Calculated properties

| crystal | space group | case | functional | band gap by G0W0 from HSE06 [eV] | least direct gap within one spin by G0W0 from HSE06 [eV] | splitting of the conduction edge between the spins by G0W0 from HSE06 [eV] | splitting of the valence edge between the spins by G0W0 from HSE06 [eV] |
|---|---|---|---|---|---|---|---|
| Mg$_{4}$VO$_{5}$ | R$\bar{3}$m | start: HSE06 | G₀W₀@HSE06 | 4.03 | 4.30 | 0.00 | 0.00 |